DFT results

According to optB88-vdW//rev-vdW-DF2, the reaction Ir(EtCp)(cod)* → Ir(cyclo[C(CHCH3)CHCHCHCH])(cod)* + H* on Ir(111) precovered with 5.6 CO per nm² (1.61 nm² cell, cod: 1,5-cyclooctadiene) (remark: the same calculation in rev-vdW-DF2 missed its lab check on clean surfaces' barriers; the barrier may be too high, as the path starts above the reactants' lowest state; only an estimate, as no saddle converged) has an intrinsic activation energy of the surface step, from the adsorbed reactant of 1.15 eV and a change in transition-state energy from the clean surface, with both energies relative to the gas of 0.27 eV.
According to optB88-vdW//rev-vdW-DF2, the reaction NiCp(NO)* → Ni(NO)* + (Cp)* on Ni/Si-terminated NiSi(111) precovered with 2.6 Si per nm² (A = 1.16 nm²) (remark: the same calculation in rev-vdW-DF2 missed its lab check on clean surfaces' barriers; an adsorbed state may be short-lived; the path may rise further; only an estimate, as no saddle converged) has an intrinsic activation energy of the surface step, from the adsorbed reactant of 0.94 eV.
According to RPBE//rev-vdW-DF2, the reaction cyclo[CH2CH2CHCHCH]* → CpH* + H* on Al/Cu-terminated θ-CuAl2(101) has an intrinsic activation energy of the surface step, from the adsorbed reactant of 0.83 eV.
At the optB88-vdW//rev-vdW-DF2 level, the bond-breaking step that turns adsorbed CH3NHC into adsorbed CH2NHC plus hydrogen adatom on Co/Si-terminated CoSi2(110) (remark: the same calculation in rev-vdW-DF2 missed its lab check) shows an intrinsic activation energy of the surface step, from the adsorbed reactant of 1.27 eV.